First-principles data

a-In-Ga-O (cation ratio In:Ga = 1:2), Ga atom (bonded to 6 O; 3.71 Å from the defect) at an O vacancy (charge +2; the missing O was bonded to 1 In and 2 Ga; nearest metals Ga at 1.7 Å, Ga at 2.0 Å, In at 2.5 Å, Ga at 3.0 Å and Ga at 3.0 Å) by LAK on r²SCAN geometries (remark: such values missed their lab check; a learned potential made the glass) -> ⁷¹Ga C_Q -12.0 MHz
a-Ga-Zn-O (cation ratio Ga:Zn = 5:1), Ga atom (bonded to 4 O; 2.79 Å from the defect) at an O vacancy (charge +2; the missing O was bonded to 3 Ga; nearest metals Ga at 1.9 Å, Ga at 2.6 Å, Ga at 2.8 Å, Ga at 3.0 Å and Ga at 3.0 Å) by HSE06 on r²SCAN geometries (remark: such values missed their lab check; a learned potential made the glass; includes a lasting rearrangement of the glass) -> ⁷¹Ga C_Q 18.4 MHz
a-InGaZnO (In:Ga:Zn = 1:4:1), Ga atom (neighbours O at 1.83, 1.83, 1.86 and 1.92 Å; nearest metal Ga at 2.74 Å; 2.32 Å from the defect) at an O vacancy (charge +2; the missing O was bonded to 2 Ga and 1 Zn; nearest metals Ga at 2.3 Å, Zn at 2.4 Å, Ga at 2.6 Å, Ga at 3.5 Å and Ga at 3.6 Å) by HSE06 on r²SCAN geometries (remark: such values missed their lab check; a learned potential made the glass) -> ⁷¹Ga C_Q 32.4 MHz, quadrupolar asymmetry parameter ηQ 0.68